DFT results

rutile TiO2 with 1 Mg for Ti and 1 O vacancy in 8 formula units, lowest arrangement found, (110) film at 0% biaxial strain, space group Cm, the ideal rutile cell's axes a ≤ b / PBEsol on r2SCAN+rVV10 geometries (remark: not checked against measurements; for one orientation of the dopants) / average Born effective charge of Mg along the a axis: 2.36 e / average Z*bb(Mg): 2.36 e / average dynamical effective charge of magnesium in the c direction: 2.37 e / average Born effective charge of Ti along the a axis: 5.50 e / average Z*bb(Ti): 5.50 e / average dynamical effective charge of titanium in the c direction: 6.42 e
rs-MgO (16-f.u. supercell, 1 Mg replaced with Be), (111) film clamped to the lattice of NbN, space group Cm, pseudocubic axes a ≤ b ≤ c / PBEsol on r2SCAN+rVV10 geometries (remark: not checked against measurements) / average Born effective charge of Mg along the a axis: 2.00 e / average Z*bb(Mg): 2.00 e / average dynamical effective charge of magnesium in the c direction: 2.00 e / average Born effective charge of Be along the a axis: 1.85 e / average Z*bb(Be): 1.88 e / average dynamical effective charge of beryllium in the c direction: 1.88 e